DFT-r2SCAN gives monoclinic Ba3Ge4P6 (P21/m) an electronic part of the relative permittivity at the r²SCAN level of 9.40.

DFT-r2SCAN predicts that tetragonal MgGa2SnN4 (I-42m) has an electronic part of the relative permittivity at the r²SCAN level of 5.74.

Measurements on AlAs (F-43m) find an electronic permittivity of 8.16 (zincblende). DFT-r2SCAN gives zinc-blende AlAs (F-43m) an electronic part of the relative permittivity at the r²SCAN level of 8.18.

DFT-r2SCAN predicts that orthorhombic Au2SnSeS2 (Cmc21) has an electronic part of the relative permittivity at the r²SCAN level of 7.21.

DFT-r2SCAN predicts that Mg6GeO8 (Fm-3m) has an electronic part of the relative permittivity at the r²SCAN level of 2.99.

DFT-r2SCAN gives monoclinic Rb2PbS2 (P21/c) an electronic part of the relative permittivity at the r²SCAN level of 3.90.

DFT-r2SCAN predicts that Ruddlesden–Popper Ba3Zr2O7 has an electronic part of the relative permittivity at the r²SCAN level of 4.27.

DFT-r2SCAN predicts that MgAl2SiN4 (I-42m) has an electronic part of the relative permittivity at the r²SCAN level of 4.22.